Simulation summary

rev-vdW-DF2 predicts that Ru/Si-terminated CsCl-type RuSi(110) precovered with 14.4 Si per nm², with RuCl adsorbed (in-plane cell area 0.97 nm²) (remark: an adsorbed state may be short-lived) has a minimum adsorbate–surface Ru–Si distance of 2.31 Å, a shortest Ru(adsorbate)–Ru(surface) bond length of 2.90 Å, a minimum adsorbate–surface Cl–Si distance of 2.30 Å and an intramolecular Ru–Cl bond length of the adsorbed species of 2.58 Å.